## polar orthorhombic (Pca21) ZrO2, (001) orientation, -3% biaxial strain, uniform P reversal, SA pathway (O across the cation planes) via Pbcm
HSE06 on r2SCAN+rVV10 geometries results
calculated band gap (at the transition state): 5.28 eV

## perovskite KTaO3, (001) film at +3% biaxial strain, space group Amm2
DD-PBE0 on r2SCAN+rVV10 geometries results
remark: not checked against measurements
calculated band gap: 4.36 eV

## monoclinic (P21/c) ZrO2 with Ge on 3.12% of the cation sites and Ti on 3.12% of the cation sites, stress-free, one quasi-random Zr30GeTiO64 cell
HSE06 results
remark: not checked against measurements
calculated band gap (counting any defect levels): 4.86 eV

## erbium-doped AlN, hexagonal BN-like polymorph with planarity enforced, 33.3% cation-site doping, fully relaxed, single Al32Er16N48 SQS
r2SCAN+rVV10 results
remark: the same calculation in HSE06 missed its lab check; 4f levels left out
calculated band gap (counting any defect levels): 1.83 eV

## AlLaO3 (space group #74)
HSE06 on r2SCAN+rVV10 geometries results
remark: its symmetry isn't settled
calculated band gap: 5.15 eV
lab value: AlLaO3 (perovskite, R-3c): band gap 5.6 eV

## wurtzite ZnS doped with 16.7% Ca on the cation sites, fully relaxed, single Zn40Ca8S48 SQS
r2SCAN results
remark: the same calculation in HSE06 missed its lab check
calculated band gap (counting any defect levels): 2.78 eV

## Y/Ta co-doped tetragonal HfO2 (P42/nmc) with 6.25% Y and 6.25% Ta on the cation sites, fully relaxed, single Hf28Y2Ta2O64 SQS
HSE06 on r2SCAN+rVV10 geometries results
remark: not checked against measurements; the tetragonal cell is distorted, and is tetragonal only on average
calculated band gap (counting any defect levels): 5.52 eV

## polar Pca2₁ phase of ZrO2 with 3.12 cat.% Mg and compensating vacancies on 1.56% of O sites, (001) film, in-plane biaxial strain +2%, a single quasi-random Zr31MgO63 configuration
PBEsol results
remark: not checked against measurements
calculated band gap (counting any defect levels): 3.58 eV